compound	space group	functional	remark	result
(010) MgCu2SiTe3S surface	Cm	RPBE	on (010), next to Cu	RPBE energy barrier for dissociative chemisorption of H2(g) 0.958 eV; H2 dissociation TS energy (RPBE) 0.96 eV
(001) LiLaC2N4 surface	P21/m	DFT (r2SCAN)	-	E_surf 0.44 J/m2